Simulation summary

With GGA-PBEsol, we obtain for HfZrBi (space group Pnma) a ΔEf of -0.3 eV per atom. Calculations on Mg2Zn2S3Se (space group Pm) with r2SCAN+rVV10 yield a calculated largest energy gap near the Fermi level of 2.816 eV and a calculated energy gap between occupied and unoccupied states of 2.816 eV.